First-principles data

AgTl2CrCl6 (C2/m), (010) surface, 13.8 Å film | HSE | calculated energy band gap 2.8 eV